DFT results

We ran HSE06 on r2SCAN geometries on an O atom (bonded to 3 In and 1 Zn; 3.68 Å from the defect) at interstitial H (charge +1; as a hydroxyl; nearest metals In at 2.5 Å, In at 2.7 Å, In at 2.7 Å, Zn at 2.7 Å and Ga at 2.7 Å) in amorphous InGaZnO4 (cooled at 3 K/ps) (remark: such values missed their lab check; a learned potential made the glass) and found that its quadrupole coupling C_Q of ¹⁷O is -2.58 MHz.